Formula	Space group	System	Method	Result
Pt2Si	#139	-	HISS	N(E) within ~0.4 eV of EF 0.194 states/eV per atom
CrO2	Pa-3	-	r2SCAN	N(E) within ~0.4 eV of EF 0.225 states/eV per atom; spin polarisation in the vicinity of the Fermi level 100 %; max. atomic spin moment ms 2.172 Bohr magnetons
θ-TaN	P-6m2	-	HSE12s	N(E) within ~0.4 eV of EF 0.024 states/eV per atom; highest phonon frequency at q = 0 for the cell used in the calculation 621.0 cm⁻¹
BaPdZnSi	R3m	-	HSE06	N(E) within ~0.4 eV of EF 0.396 states/eV per atom
Cu4ScTiZr6	#107	under biaxial strain of +1.2% in the (001) plane	BEEF-vdW	N(E) within ~0.4 eV of EF 0.777 states/eV per atom
SrRh2As2	P3221	-	HLE17	N(E) within ~0.4 eV of EF 0.377 states/eV per atom
Nb6PdAu	Pm-3	-	optPBE-vdW	N(E) within ~0.4 eV of EF 1.163 states/eV per atom; ΔH_mix relative to Nb3Au (Pm-3n) and Nb3Pd (Pm-3n) 1.031 meV per atom
Pt2TeS3	P-3m1	-	rVV10	N(E) within ~0.4 eV of EF 0.225 states/eV per atom; Hill shear modulus 28.52 GPa; polycrystalline Young's modulus (Hill) 71.42 GPa; C11 157.7 GPa; C12 52.27 GPa; C13 31.48 GPa
Zr3ScSb2	P-4m2	-	HSE06	N(E) within ~0.4 eV of EF 0.617 states/eV per atom; ΔH_mix relative to Sc2Sb (P4/nmm) and Zr2Sb (P4/nmm) 58.98 meV per atom
Ca2Mg4PdPt3	#38	-	r2SCAN	N(E) within ~0.4 eV of EF 0.328 states/eV per atom; highest phonon frequency at q = 0 for the cell used in the calculation 341.9 cm⁻¹; ΔH_mix relative to CaMg2Pt2 (I4/mmm) and CaMg2Pd2 (I4/mmm) -0.946 meV per atom
GaMgN	#129	-	r2SCAN+D4	N(E) within ~0.4 eV of EF 0.066 states/eV per atom
Zr6CO5	P4/mmm	-	PBEsol	N(E) within ~0.4 eV of EF 0.327 states/eV per atom; Hill shear modulus 105.6 GPa; polycrystalline Young's modulus (Hill) 267.0 GPa; C11 400.1 GPa; C12 199.8 GPa; C13 80.51 GPa